Calculated properties

Calculations on a polar o-phase (Pca21) HfO2 (010) film with 6 layers of metal ions and vacuum on both sides (polar along c, each face carrying 1 NH3 per 26 Å² surface cell) with r²SCAN+rVV10 (remark: not checked against measurements; sensitive to the arrangement of H; the k-mesh can miss a band edge) yield an average ionization potential of the two surfaces of 5.31 eV, an EA (average of both surfaces) of 1.05 eV and a theoretical bandgap energy (counting any surface states) of 4.3 eV. Calculations on a free-standing (111) film of 5 cation layers cut from polar orthorhombic (Pca21) ZrO2 (polar axis c, with 1 H2O taken up on each face per 46 Å² cell) with one-shot HSE06 on r²SCAN+rVV10 orbitals and geometries (remark: this method missed its lab check; it may have no barrier to the lower form; sensitive to the arrangement of H; only metastable; the k-mesh can miss a band edge) yield an ionisation potential from the bulk valence band maximum at the positively polarised face of 7.20 eV and an ionisation potential from the bulk valence band maximum at the negatively polarised face of 8.75 eV. With HSE06 on r²SCAN+rVV10 geometries, we obtain for a polar o-phase (Pca21) Hf0.5Zr0.5O2 (010) film with 4 layers of metal ions and vacuum on both sides (polar axis c, Hf and Zr in alternate planes, in-plane lattice relaxed, with areas as cut, bare) (remark: this method missed its lab check; the k-mesh can miss a band edge) a mean bulk-based ionization potential (IP) of the top and bottom surfaces of 8.64 eV.